Crystal  Method  Remark  Result
non-crystalline Hf0.56La0.44Ox  r2SCAN+rVV10  a learned potential made the glass  density (d) 7.923 g/cc; modulus of elasticity in tension 105 GPa; average cation coordination number 6.58; mean nearest-neighbour bond distance 2.294 Å; energy of formation from the elements -3.76 eV/atom
non-crystalline In0.65Hf0.24Zr0.11Ox  r2SCAN with HSE06's shift  a learned potential made the glass  n (λ = 633 nm) 2.095